First-principles data

Crystal, Symmetry, System, Method, Remark, Result
Ba2MgCdGa6, C222, -, DFT-HSE06, -, density of states N(E) averaged over approximately E_F ± 0.4 eV 0.285 states/eV per atom; highest Γ-point phonon frequency of the simulation cell 236.4 cm-1; alloy formation enthalpy from the I-4m2 parent compounds BaMgGa3 and BaCdGa3 0.270 meV per atom
GaGe, Cm, -, DFT-HSE06, -, density of states N(E) averaged over approximately E_F ± 0.2 eV 0.199 states/eV per atom; mean carrier speed at the Fermi energy 10.99 10⁵ m/s
tetragonal Mg2SeTe, "I-42d, no. 122", under 6 GPa, PET-MAD-S 1.6 (machine-learned potential), -, "isotropic average of the lattice thermal conductivity tensor at 300 K 5.190 W/m-K; κ_L (⊥ c, 300 K) 5.273 W/m-K; c-axis κ_lat at 300 K 5.025 W/m-K; directionally averaged lattice thermal conductivity at 300 K without isotope scattering 5.348 W/m-K"
orthorhombic PdMgSrGe2, "F222, no. 22", -, PET-OMat-S (machine-learned potential), -, average volume per atom 21.3 Å³ per atom
orthorhombic In4AlP4Bi, "Imm2, no. 44", -, BEEF-vdW, -, density of states N(E) averaged over approximately E_F ± 0.2 eV 0.064 states/eV per atom
trigonal Ga2AsSb, "P3m1, no. 156", -1.2% [11-20] uniaxial strain, DFT-PBEsol, -, frequency of the lowest Γ-point optical mode (negative values denote imaginary frequencies) 35.95 cm-1
tetragonal MoAs (molybdenum monoarsenide), "P4/nmm, no. 129", using the MoSi cell parameters, DFT-r2SCAN, -, "density of states N(E) averaged over approximately E_F ± 0.2 eV 0.415 states/eV per atom; mean carrier speed at the Fermi energy 6.467 10⁵ m/s; direction-averaged ω_p 6.358 eV; bare in-plane plasma frequency ω_p,ab 6.752 eV; free-carrier plasma energy in the c direction 5.487 eV; bulk resistivity × MFP, directional mean 8.994 10⁻¹⁶ Ω m²"
Co2Ni2GeSi, P4mm, -, DFT-r2SCAN, without LO-TO splitting, top zone-centre optical mode 441 cm-1